## amorphous InGaZnO4, In atom (neighbours O at 2.08, 2.10, 2.16, 2.20 and 2.25 Å; nearest metal Ga at 2.92 Å; 5.0 Å from the defect) at an O vacancy (charge +1; the missing O was bonded to 3 In; nearest metals In at 1.9 Å, In at 2.0 Å, In at 2.2 Å, Zn at 3.1 Å and In at 3.2 Å)
LAK on r2SCAN geometries results
remark: a learned potential made the glass; it may ionize in a larger cell; this form is never the stable one in HSE06
s-orbital spin population in the atom's PAW sphere: 0.004 electrons
atomic p spin population (PAW sphere): 0.002 electrons
local d spin magnetization in the PAW sphere: 0.000 electrons